1. wurtzite aluminum nitride (P63mc), Be_{Al}-Ge_{Al} pair, charge -1, spin 1/2, about Cs symmetry, nucleus: Al with 4 N at 1.89 to 1.91 Å, 2.94 Å from the atom with the most spin, mean of 2 alike, the higher in isotropic coupling's size of 2 such: r²SCAN on HSE06 geometries (remark: this charge is never the stable one; the isotropic part lacks core polarization) isotropic ²⁷Al HFCC -10.9 MHz, b(²⁷Al) = (A∥ − A_iso)/2 1.61 MHz
2. α-alumina (R-3c), Ga_{Al}-N_{O} pair, charge +2, spin 1/2, about C1 symmetry, nucleus: Al with 5 O at 1.84 to 1.96 Å and 1 N at 2.10 Å, 2.1 Å from the atom with the most spin: HSE (remark: the isotropic part lacks core polarization) isotropic ²⁷Al HFCC -15.3 MHz, b(²⁷Al) = (A∥ − A_iso)/2 2.33 MHz